Simulation summary

According to r2SCAN meta-GGA, GaN (F-43m) (stretched along [110], otherwise unconstrained) has a volume change at 15% tensile strain of 5.2 %, a volume change at 17.5% tensile strain of 5.6 %, a volume change at 20% tensile strain of 5.7 %, a volume change at 22.5% tensile strain of 5.7 %, a volume change at 25% tensile strain of 5.6 % and a volume change at 27.5% tensile strain of 5.1 %.